Simulation summary

When the FeWV<sub>2</sub> (110) surface [Fm-3m, No. 225] (slab thickness = 6.2 Å) is calculated with r2SCAN (remark: doubtful), the work function is 4.64 eV.
When a P<sub>O</sub> center (site 1 of 5) in SnTiBa<sub>2</sub>O<sub>6</sub> [Pmm2, No. 25] (substitution level 1/24) is calculated with PBEsol, the substitution energy is 7.28 eV.
When a Mo<sub>V</sub> center (next to 1 Rh and 13 V) in RhV<sub>7</sub> [I4/mmm, No. 139] (substitution level 1/28) is calculated with r2SCAN, the lattice constant a is 4.216 Å, the lattice constant c is 11.93 Å, the mean distance from the doped site to its 14 nearest neighbours is 2.758 Å and the change in volume per atom is 0.621 %.
We ran PBEsol on a thin film exposing the (001) face of Pd<sub>4</sub>W (~8 Å thick, outermost Pd replaced by Ni) and found that its density of states within about 0.2 eV of the Fermi level is 1.023 states/eV per atom.